| formula | space group | system | functional | theoretical energy gap [eV] | observed |
|---|---|---|---|---|---|
| Ca₂Bi₂Te₃SeBr₂ | No. 8 | - | TM | 1.50 | - |
| WMo₃C₄ | No. 31 | - | HSE06 | 0.00 | - |
| Pb2CdS2Se | P1 | - | HSE06 | 1.52 | - |
| CuInSTe | No. 9 | (010) face, 8.2 Å slab | WC | 1.01 | - |
| Pd₂TeSe₆ | No. 162 | (112̄0) face, 6.7 Å slab | HSE12s | 0.73 | - |
| BaPbCa₂Te₄ | No. 123 | - | B3PW91 | 2.20 | - |
| SrPd2Al | Pmmn | (100) surface, 8.6 Å film | HSE06 | 0.00 | - |
| BaAs | No. 189 | - | HSE06 | 0.95 | - |
| AuIn | P63/mmc | (10-10) surface, 14.9 Å film | HISS+SOC | 0.00 | bulk AuIn (phase not stated): band gap 0 eV (a metal, no gap) |
| Hf4Ta3NbN4 | I4mm | - | HSE06 | 0.00 | - |
| Fe₃Ir | No. 166 | - | r2SCAN | 0.00 | - |
| Ba2PdGe | R3m | (11-20) surface, 4.5 Å film | HSE06 | 0.00 | - |